1. Pt₅ZnAl₂ (space group Cmmm), in the unit cell of Ni₅ZnAl₂: DFT-PBEsol spectral reflectance at 589 nm 55.00 %, index of refraction n for 589 nm light 4.537, extinction coefficient at 589 nm 3.110, index of refraction n for 193 nm light 1.923, extinction coefficient at 193 nm 1.687
2. HgZn₄S₂Te₃ (space group R3m), (0001) in-plane biaxial strain of +0.5%: Stillinger-Weber (force field) strain energy 0.591 meV per atom, average in-plane stress (σxx + σyy)/2 (tensile > 0) 0.724 GPa
3. Mg₆Co₂Ag (space group P3̄m1): HSE12s mean atomic volume 18.9 Å³ per atom
4. LiAg₂Cl₃ (space group Fmmm): DFT-PBEsol (remark: doubtful: it relaxed to a cell whose proportions differ from the given one's by over 8%) optical absorption threshold at 10 per micron 3.487 eV, spectral reflectance at 589 nm 15.66 %, index of refraction n for 589 nm light 2.310, extinction coefficient at 589 nm 0.000, index of refraction n for 193 nm light 2.020, extinction coefficient at 193 nm 0.816
5. FeCo₃Au₃ (space group Cm), under uniaxial strain of -1.5% in the [100] direction: DFT-PBEsol net spin moment 1.11 μB per atom
6. ScOI (space group C2/m), (100) in-plane biaxial strain of -2%: r2SCAN+D3(BJ) calculated bandgap energy 2.24 eV
7. Li₃GaN₂ (space group Ia3̄): WC hole effective mass mh* harmonically averaged over directions 0.681 m_0
8. La₂Sc₂HfZrPt₄ (space group C222): SevenNet-0 (machine-learned potential) (remark: doubtful: it relaxed to a cell whose proportions differ from the given one's by over 8%) formation enthalpy -0.95 eV/atom